First-principles data

We ran HSE06 on a substitutional S atom (S_C) in diamond (C) and found that its double donor level (2+/+) above Ev is 2.47 eV, its double donor level (2+/+) below Ec is 2.84 eV, its donor level (+/0) above Ev is 3.76 eV, its donor level (+/0) below Ec is 1.54 eV, its acceptor level (0/-) above Ev is 5.21 eV and its acceptor level (0/-) below Ec is 0.09 eV.
We ran r²SCAN on the (11-20) facet of Fe3AlC in R-3m (FeAlC-terminated, with 2 Fe beneath) and found that its electron work function is 4.4 eV.
When a S antisite on the Al site (S_Al) in α-ZnAl2S4 (in the growth that favours it most) is calculated with r2SCAN with HSE06 band edges, the formation energy at the VBM for charge state +1 is 0.81 eV, the formation energy at the VBM for charge state 0 is 2.73 eV and the formation energy at the VBM for charge state -1 is 5.05 eV.
When the (010) facet of Gd3GaO6 in Cmc21 (terminated by 2 O, with O beneath, from the bulk band edges) is calculated with r²SCAN, the ionisation energy is 6.9 eV.
We ran r²SCAN on a random mixed crystal of TixV1−xAu4 (x = 0.25) in I4/m and found that its formation energy from the elements is -0.1 eV/atom.
We ran r2SCAN with HSE06 band edges on B on Ge's site in Ga2GeSe in I-42d (in the growth that favours it most) and found that its formation energy at the VBM for charge state 0 is 1.50 eV and its formation energy at the VBM for charge state -1 is 1.53 eV.
When migration of the Mn interstitial in ZnS (zinc-blende, doubly positive, unpaired electrons: 5) is calculated with CCSD(T) embedded in RPA+ (remark: this method missed its lab check), the migration energy barrier for 3D percolation is 0.90 eV.
When the (10-10) facet of AgAsSeO6 in P312 (AgO2-terminated, with As beneath, from the bulk band edges) is calculated with HSE06, the ionisation energy is 7.9 eV.